Calculated properties

Task: estimate the HSE06 result for CuMg$_{2}$AlSe$_{4}$ (I$\bar{4}$2m).
Answer: computed band gap 2.72 eV

Q: What does r2SCAN give for Y$_{2}$NiSn (P2$_{1}$/m)?
A: The nearest neighbours (Ni–Sn) is 2.76 Å and the nearest neighbours (Y–Ni) is 2.86 Å.

Task: estimate the r2SCAN result for CrFeRh$_{2}$ (Pmmm).
Answer: interband ε2 (0.5 eV) 77, interband ε2 (0.75 eV) 74, interband ε2 (1 eV) 61, interband ε2 (1.25 eV) 57, interband ε2 (1.5 eV) 55 and interband ε2 (2 eV) 36

Q: What does r2SCAN give for AcIrBeN (P4/nmm)?
A: The formation energy is -1.01 eV per atom.